{"formula": "appearance of S⁺ from gas-phase SH under electron impact (co-products: H + 2 e⁻)", "xc": "ωB97M-V//ωB97X-D3(BJ)", "remark": "not checked against measurements", "thermodynamic threshold energy at 0 K [eV]": 14.06}
{"formula": "alpha-MoSi2", "case": "point defect Ti_Mo", "xc": "DFT (r2SCAN)", "remark": "not checked against measurements", "lowest eigenvalue of the elastic dipole tensor (positive for lattice expansion) [eV]": -0.4, "median of the three elastic dipole tensor eigenvalues (positive when the crystal tends to expand) [eV]": -0.4, "maximum eigenvalue of the elastic dipole tensor Pij (positive = expansive) [eV]": 6.5}
{"formula": "surface reaction Al(CH3CH(CH3)O)Cl(ads) → Al(CH3CH(CH3)O)(ads) + Cl(ads) on Al3Ti(110) with Al termination", "xc": "rev-vdW-DF2", "remark": "this method puts whole depositions too far uphill", "reaction energy E_rxn, non-interacting separate adsorbates [eV]": 0.91}
{"formula": "amorphous In-Ga-O with In:Ga = 1:2", "case": "Ga atom (neighbours O at 1.80, 1.84, 1.99 and 2.05 Å; H at 1.68 Å; nearest metal Ga at 2.79 Å; 1.68 Å from the defect) at an O vacancy holding one H (charge -1; as H on metal; the missing O was bonded to 4 Ga; nearest metals Ga at 1.7 Å, Ga at 2.0 Å, Ga at 2.2 Å, Ga at 2.2 Å and Ga at 3.3 Å)", "xc": "LAK on r²SCAN geometries", "remark": "such values missed their lab check; a learned potential made the glass; it may ionize in a larger cell; metals trap two of the electrons, and in HSE06 such forms are almost never as stable as charge +1", "nuclear quadrupole coupling constant C_Q of ⁷¹Ga [MHz]": -23.6, "quadrupole asymmetry parameter η": 0.35}